First-principles data

Within r²SCAN-L, MoNbGe2 in Imm2 is found to have a calculated bandgap of 0.00 eV.
Within SevenNet-l3i5 (machine-learned potential), Rb2AgZrOF5 in I4mm is found to have a lowest optical phonon frequency at Γ (imaginary shown as negative) of -71.95 cm-1.
Within DFT (PBEsol), Si3CSn2 in Imm2 is found to have a density of states within about 0.2 eV of the Fermi energy of 0.188 states/eV per atom, a Hill-averaged shear modulus GH of 36.53 GPa, a Young's modulus E in the Hill approximation of 95.81 GPa, a polycrystalline Poisson's ratio ν (Hill average) of 0.311, a calculated Vickers hardness (empirical relation) of 5.516 GPa and a longitudinal wave velocity of the polycrystalline aggregate of 5.426 km/s.
Within DSH, CaBiO2I in I4mm (on the lattice of PbBiO2I) is found to have a strong-absorption onset (α = 10 μm⁻¹) of 3.959 eV, a reflectance at 589 nm of 14.20 %, an index of refraction at 589 nm of 2.209, an absorption index k at 589 nm of 0.000, an index of refraction at 193 nm of 2.590 and an absorption index k at 193 nm of 1.283.
CaAuSi3 in I4mm was studied in r2SCAN meta-GGA, where its heat of formation equals -0.33 eV atom⁻¹.
CdSiN2 in I-42d (at 4 GPa) was studied in HSE06 hybrid DFT, where its calculated bandgap equals 3.20 eV.
A15 Cr3Pt in Pm-3n was studied in MACE-MPA-0 (machine-learned potential) (remark: without LO-TO splitting), where its ω_max(Γ) equals 206 cm-1.
Within DFT (PBEsol), ordered Ta1.5Nb0.5VC3 in P4mm is found to have a density of states within about 0.4 eV of the Fermi energy of 0.453 states/eV per atom, a Hill-averaged shear modulus GH of 215.5 GPa, a Young's modulus E in the Hill approximation of 529.9 GPa, an elastic stiffness constant C11 of 605.9 GPa, an elastic stiffness constant C12 of 243.2 GPa and an elastic stiffness constant C13 of 135.7 GPa.
Mg4Rh3Cu in R-3m was studied in r2SCAN meta-GGA, where its electron-phonon resistivity at 300 K equals 7.8 μΩ-cm.
Within MACE-MPA-0 (machine-learned potential), Sn4AuAgNi4Pd2 in Immm is found to have a polycrystalline shear wave velocity of 2.028 km/s and an elastic Debye temperature θD of 256.4 K.
FeCaSrBaO5 in Imm2 was studied in WC, where its density of states within about 0.4 eV of the Fermi energy equals 0.335 states/eV per atom and its spin polarisation near the Fermi level equals -79.57 %.
rock-salt lead(II) sulfide (+0.5% uniaxial strain along [110]) was studied in DFT (PBEsol) (remark: doubtful: the gap is so narrow that the bands may be crossed or inverted), where its calculated lowest direct bandgap equals 0.129 eV. Experimentally, unstrained PbS (rocksalt, Fm-3m) has a smallest direct gap of 0.41 eV (300 K).
Within r2SCAN meta-GGA, LuNa3Br6 in R3 is found to have an average volume per atom of 30.3 Å^3/atom.
Al3NiNb2 in R-3m was studied in r2SCAN meta-GGA (remark: without LO-TO splitting), where its ω_max(Γ) equals 541 cm-1.
AlGaNAs in P2221 (+2% biaxial strain in the (010) plane) was studied in r2SCAN meta-GGA, where its unit-cell parameter a equals 5.130 Å, its unit-cell edge length b equals 4.932 Å, its unit cell dimension c equals 5.166 Å, its D_calc equals 4.717 g cm⁻³, its average nearest-neighbor distance equals 2.112 Å and its distance from gallium to the closest atom in its first coordination shell equals 2.122 Å.
arsenopyrite-type iridium pernitride (-1.2% biaxial strain in the (010) plane) was studied in HISS, where its calculated lowest direct bandgap equals 2.403 eV, its strain energy per atom equals 8.891 meV atom⁻¹ and its avg. in-plane stress (+ = tension) equals -13.80 GPa.
TiSi2-type Al2Ru (-1% biaxial strain in the (100) plane) was studied in rev-vdW-DF2, where its average volume per atom equals 13.8 Å^3/atom.
Within DFT (PBEsol), Rh4VTa3 in I4/mmm is found to have a density of states within about 0.4 eV of the Fermi energy of 0.880 states/eV per atom, a Hill-averaged shear modulus GH of 96.03 GPa, a Young's modulus E in the Hill approximation of 256.4 GPa, a maximum phonon frequency at Γ (simulation cell) of 235.2 cm-1, a VRh–TaRh mixing energy (P4/mmm endmembers as reference) of 11.69 meV atom⁻¹ and a polycrystalline Poisson's ratio ν (Hill average) of 0.335.
Within DFT (PBEsol), BeNaSb in P-6m2 is found to have a lowest optical phonon frequency at Γ (imaginary shown as negative) of 103.5 cm-1.
tantalum arsenide (TaAs) in I41md was studied in TM, where its heat of formation equals -0.65 eV atom⁻¹.
Within HSE12, Sc3GeSe2 in Immm is found to have a lowest optical phonon frequency at Γ (imaginary shown as negative) of 110.1 cm-1.
Cd4CsAs3 in P4/mmm was studied in PET-OMAD-S (machine-learned potential) (remark: without LO-TO splitting), where its ω_max(Γ) equals 178 cm-1.
Within DFT (PBEsol), InAl4As3Sb2 in Imm2 is found to have a CBM effective mass of 0.09 m_e.
Within HSE06 hybrid DFT, AlBN2 in P3m1 (+6.75% shear strain between [11-20] and [1-100]) is found to have a calculated lowest direct bandgap of 6.134 eV.
Within PET-OMat-S (machine-learned potential), Sn3Ge2Si3 in Cm is found to have a heat of formation of 0.12 eV atom⁻¹.
Within MACE-MPA-0 (machine-learned potential), Rh2ZrSc in P4/mmm (remark: without LO-TO splitting) is found to have an ω_max(Γ) of 233 cm-1.
ordered Sn0.375Ge0.625 in Cm (+3% biaxial strain in the (001) plane) was studied in r2SCAN meta-GGA, where its average volume per atom equals 28.4 Å^3/atom.
ordered Zn0.25Hg0.75S in R3m was studied in MACE-MPA-0 (machine-learned potential), where its Hill-averaged shear modulus GH equals 16.77 GPa, its Young's modulus E in the Hill approximation equals 45.36 GPa, its elastic stiffness constant C11 equals 76.14 GPa, its elastic stiffness constant C12 equals 37.29 GPa, its elastic stiffness constant C13 equals 35.26 GPa and its elastic stiffness constant C33 equals 94.28 GPa.
Within PET-OMat-S+D3(BJ) (machine-learned potential), zirconium trisulfide (ZrS3) in P21/m (+3% uniaxial strain along [010]) is found to have a lowest optical phonon frequency at Γ (imaginary shown as negative) of 74.92 cm-1.
Cs5H3F2 in C2/m (+2.4% biaxial strain in the (001) plane) was studied in r2SCAN meta-GGA, where its average volume per atom equals 30.7 Å^3/atom.
Within HSE06 hybrid DFT, Ga3Cu2Sr in P6/mmm (on the lattice of SrPd2Ga3) is found to have a calculated bandgap of 0.00 eV.
Zn2PdLaCa in Imm2 was studied in DFT (PBEsol) (remark: without LO-TO splitting), where its ω_max(Γ) equals 232 cm-1.